First-principles data

Formula  Symmetry  System  Functional  Remark  Result
U1 V2  Fd-3m, No. 227  neutral point defect v_U, simulation box of 24 atoms  DFT-PBEsol  doubtful: the average over energy may be far from the value at the Fermi level itself, and can even change the other way  density of states within about 0.4 eV of the Fermi energy 1.919 states/eV per atom
fluorite-type PtIn2  -  -  DFT-r2SCAN  -  density of states within about 0.4 eV of the Fermi energy 0.404 states/eV per atom
N2 Pt1 Y2  I4/mmm, No. 139  neutral point defect Pt_Y, simulation box of 25 atoms  r2SCAN+SOC  -  density of states within about 0.4 eV of the Fermi energy 0.305 states/eV per atom
C2 Si1 Zr4  Cmcm, No. 63  point defect Cl_C, 1-in-8 replacement  DFT-HSE06  -  density of states within about 0.4 eV of the Fermi energy 0.333 states/eV per atom
As2 La2 Pd1  P6_3/mmc, No. 194  neutral point defect As_Pd, simulation box of 30 atoms  optB88-vdW  -  density of states within about 0.4 eV of the Fermi energy 0.295 states/eV per atom
Si4 Zr5  P6_3/mcm, No. 193  neutral point defect V_Si (8-fold site), simulation box of 36 atoms  HISS  -  density of states within about 0.4 eV of the Fermi energy 0.388 states/eV per atom
Ba2 Hf1 O6 Sc1  Fm-3m, No. 225  -  r2SCAN-L  -  density of states within about 0.4 eV of the Fermi energy 0.734 states/eV per atom
Nb1 S3 Se5 W3  P3m1, No. 156  point defect N_S (site 1 of 3), 1-in-9 replacement  HSE06+D3(BJ)  -  density of states within about 0.4 eV of the Fermi energy 0.235 states/eV per atom
alpha-TiAu  -  point defect Pt_Ti, 1-in-16 replacement  HSE12  -  density of states within about 0.4 eV of the Fermi energy 0.365 states/eV per atom
Pt2Cu  C2/m  Zn substituting for Cu (next to 2 Cu and 10 Pt), 8.33% Zn  DFT-HSE06  -  density of states within about 0.4 eV of the Fermi energy 0.538 states/eV per atom
C2 In1 Nb4 P1  P-6m2, No. 187  -  DFT-HSE06  -  density of states within about 0.4 eV of the Fermi energy 0.333 states/eV per atom
Cu3Au-type Pt3In  -  point defect Hg_In, 1-in-8 replacement  r2SCAN+D3(BJ)+SOC  -  density of states within about 0.4 eV of the Fermi energy 0.693 states/eV per atom
U2Co2In  P4/mbm  Y substituting for U, 1 in 12  r2SCAN+rVV10  -  density of states within about 0.4 eV of the Fermi energy 1.454 states/eV per atom
TiRh3  Pm-3m  -  DFT (LDA)  -  density of states within about 0.4 eV of the Fermi energy 0.872 states/eV per atom
B6 Y1  Pm-3m, No. 221  -  DFT-HSE06  -  density of states within about 0.4 eV of the Fermi energy 0.111 states/eV per atom
Ga2 Mn2 Se5  -  two-dimensional structure  DFT-r2SCAN  not the ground state  density of states within about 0.4 eV of the Fermi energy 0.083 states/eV per atom; spin polarisation in the vicinity of the Fermi level 63.29 %; largest atomic spin magnetic moment 4.536 Bohr magnetons
Y4GeBiSe2  P2/m  neutral C interstitial, 32-atom cell  DFT-r2SCAN  -  density of states within about 0.4 eV of the Fermi energy 0.281 states/eV per atom
Ag6NiRh2Au3  Cmmm  -  DFT-HSE06  -  density of states within about 0.4 eV of the Fermi energy 0.331 states/eV per atom; spin polarisation in the vicinity of the Fermi level -23.59 %; largest atomic spin magnetic moment 0.985 Bohr magnetons; mixing energy relative to Ag2NiAu and Ag2RhAu in the P4/mmm structure -45.70 meV per atom
Al3 Ca1 Fe2  Cmcm, No. 63  -  DFT-r2SCAN  -  density of states within about 0.4 eV of the Fermi energy 0.554 states/eV per atom; spin polarisation in the vicinity of the Fermi level -23.05 %; largest atomic spin magnetic moment 2.199 Bohr magnetons
ordered Sr0.5Ca0.5Bi3  P4/mmm, No. 123  point defect In_Bi (next to 8 Bi and 4 Sr), 1-in-24 replacement  DFT-r2SCAN  doubtful  density of states within about 0.4 eV of the Fermi energy 0.494 states/eV per atom
Ge1 Ti5  C2/m, No. 12  -  DFT-r2SCAN  -  density of states within about 0.4 eV of the Fermi energy 1.131 states/eV per atom
L12 TaIr3  -  point defect Fe_Ir, 1-in-24 replacement  DFT-PBEsol  -  density of states within about 0.4 eV of the Fermi energy 0.474 states/eV per atom
Ca6 N1 S1 Sn2  Fm-3m, No. 225  point defect Al_Sn, 1-in-8 replacement  MS-B86bl  -  density of states within about 0.4 eV of the Fermi energy 0.474 states/eV per atom
Ni1 Pd4  R-3m, No. 166  -  DFT-r2SCAN  -  density of states within about 0.4 eV of the Fermi energy 0.986 states/eV per atom; spin polarisation in the vicinity of the Fermi level -35.25 %; largest atomic spin magnetic moment 1.127 Bohr magnetons
Al1 Cu5  P3m1, No. 156  point defect Zn_Al (site 1 of 2), doped with 25% zinc  vdW-DF3-opt2  -  density of states within about 0.4 eV of the Fermi energy 0.310 states/eV per atom
Ag5 Cu2  I4/mmm, No. 139  -  optPBE-vdW  -  density of states within about 0.4 eV of the Fermi energy 0.279 states/eV per atom
Al12 Au1 Pt1 Sr2  I4/mmm, No. 139  -  HSEsol+SOC  -  density of states within about 0.4 eV of the Fermi energy 0.206 states/eV per atom; mixing energy relative to SrPtAl6 and SrAuAl6 in the P4/mmm structure -7.569 meV per atom
Ti2MoC3  Pnma  Hf substituting for Ti (site 1 of 2), 1 in 16  DFT-PBEsol  -  density of states within about 0.4 eV of the Fermi energy 0.341 states/eV per atom
Ba1 Si2 Zn6  P4/mmm, No. 123  point defect Ag_Zn (12-fold site), 1-in-24 replacement  optPBE-vdW  doubtful  density of states within about 0.4 eV of the Fermi energy 0.258 states/eV per atom
Al2 Ca1 Zn4  I4/mmm, No. 139  neutral point defect N_i, simulation box of 28 atoms  AM05  -  density of states within about 0.4 eV of the Fermi energy 0.337 states/eV per atom
TiAu4Zn3  P4/mmm  -  DFT-r2SCAN  -  density of states within about 0.4 eV of the Fermi energy 0.463 states/eV per atom
Al1 Pd3 Zn2 Zr3  Cm, No. 8  point defect Cu_Zn, 1-in-12 replacement  DFT-PBEsol  -  density of states within about 0.4 eV of the Fermi energy 0.680 states/eV per atom